Computed values

Within optB88-vdW, monoclinic lithium hydrogen selenide [Cc] (uniaxially strained by -1.6% along [001]) is found to have an atomic volume of 18.0 Å³/atom.

tetragonal Ti4W [I4/m] was studied in SevenNet-l3i5 (machine-learned potential), where its atomic volume equals 16.6 Å³/atom.

rhombohedral RuPt2Al4 [R-3m] (uniaxially strained by -2% along [0001]) was studied in DFT (r2SCAN), where its atomic volume equals 14.9 Å³/atom.

TaNb2Co6Cu3 [Immm] was studied in DFT-PBEsol, where its atomic volume equals 12.0 Å³/atom.